Calculated properties

NaBaLaBr6 (space group P-31c)
functional: r²SCAN+rVV10
first-neighbor distance r(Na–Br): 2.92 angstrom
first-neighbor distance r(La–Br): 2.94 angstrom
first-neighbor distance r(Ba–Br): 3.21 angstrom

triclinic C₁₀H₁₄Cl₂MnN₂O₂ (space group P-1, #2)
functional: r²SCAN+rVV10
first-neighbor distance r(H–O): 0.98 angstrom
first-neighbor distance r(H–C): 1.08 angstrom
first-neighbor distance r(N–C): 1.34 angstrom
first-neighbor distance r(H–Cl): 2.12 angstrom
first-neighbor distance r(Mn–O): 2.20 angstrom

orthorhombic Pd₃La₂Si₅ (space group Ibam, #72)
functional: r2SCAN
lightness in the CIE L*a*b* color space: 76
a* coordinate in CIELAB color space: 0.00
b* value: 2
C*ab: 2

tetragonal MnTl₄Br₆ (space group P4/mnc, #128)
functional: r²SCAN+U+rVV10
volume: 30.8 A^3/atom

LaPtCu2 (space group R3m)
functional: r2SCAN
mean Bader charge on lanthanum atoms: 1.57 e
mean Bader charge on platinum atoms: -1.23 e
mean Bader charge on copper atoms: -0.17 e

rhombohedral BeRb₂GeBr₆ (space group R3, #146)
functional: r²SCAN+rVV10
principal EFG component Vzz at the Be site: 0.92 ×10²¹ V/m²
asymmetry parameter η of the Be EFG tensor: 0.00
Be quadrupolar coupling constant CQ (absolute value): 1.18 MHz
highest zero-field quadrupole resonance frequency of the Be nuclei: 0.591 MHz
principal EFG component Vzz at the Ge site: -5.53 ×10²¹ V/m²
asymmetry parameter η of the Ge EFG tensor: 0.00

monoclinic VHfF₆ (space group C2/m, #12)
functional: r²SCAN+U
mass density: 4.33 g/cc

tetragonal BiIn₂Sb (space group P-4m2, #115)
functional: r²SCAN+rVV10
real part of the dielectric constant at a wavelength of 633 nm: 7.8
ε2 at 633 nm: 14